Computed values

Experimentally, unstrained ZrS3 (ZrSe3 type, P21/m) has an optical gap of 2.2 eV (optical absorption). Calculations on ZrS3 in Cmcm (+1% uniaxial strain along [001]) with MN12-SX yield a calculated band gap of 2.08 eV. Calculations on CoFeBi2O8 in Cmmm (3 GPa) with LDA+U yield a calculated band gap of 0.00 eV.